Simulation summary

Within DFT-r2SCAN, the (10-11) surface of Eu3Cu2Zn2P4 [P-3m1] (ending in Eu (out of EuP) over Cu, P (out of EuP) and P) is found to have a scalar surface stress ½ Tr f (positive if tensile) of -0.1 N/m.

Within DFT-HSE06, As vacancy in zircon-type YAsO4 [I41/amd] (remark: further charges may be stable) is found to have a transition level (3-/5-) above Ev of 4.41 eV and a transition level (3-/5-) below Ec of 1.70 eV.

The Be–P complex (Be_C–P_C) in diamond (C) was studied in DFT-r2SCAN, where its binding energy Eb for Be_C (q = 0) + P_C (q = +1) ⇌ (Be_C-P_C) (q = +1) (positive means attraction) equals 1.52 eV, its binding energy Eb for Be_C (q = -1) + P_C (q = +1) ⇌ (Be_C-P_C) (q = 0) (positive means attraction) equals 1.50 eV and its binding energy Eb for Be_C (q = -2) + P_C (q = +1) ⇌ (Be_C-P_C) (q = -1) (positive means attraction) equals 1.93 eV.

The Hf–S complex (Hf_Si–S_O) in low quartz (SiO₂) was studied in DFT-HSE06 (remark: some electrons of Hf_Si–S_O(-2) may be the host's own; the host may rearrange around Hf_Si–S_O(-2)), where its transition level (0/2-) above Ev equals 7.07 eV and its transition level (0/2-) below Ec equals 0.71 eV.

The (100) surface of Sr₂FeSbO₆ [I4/m, #87] (2 O termination above Sr₂FeSbO₂) was studied in r2SCAN+U, where its surface formation energy equals 1.33 J/m2.

Within DFT-r2SCAN, the (101̄0) surface of Ga(IO₃)₃ [P6₃, #173] (O termination above O, I and O) is found to have a surface formation energy of 0.45 J/m2.

The (001) surface of Cu₂CdSiS₄ [I4̄2m, #121] (a half-occupied layer of Cu termination above 2 S) was studied in DFT-r2SCAN, where its surface formation energy equals 0.39 J/m2.

Diffusion of the Ge_Ga-V_Ga complex in β-Ga₂O₃ (doubly negative) was studied in DFT-r2SCAN, where its barrier to migration in the [0 1 0] direction equals 2.86 eV, its maximum E_saddle among steps that move the dopant equals 2.86 eV, its diffusion barrier in the (0 0 1) plane (upper limit) equals 3.26 eV and its upper-bound estimate of the three-dimensional migration energy barrier equals 3.67 eV.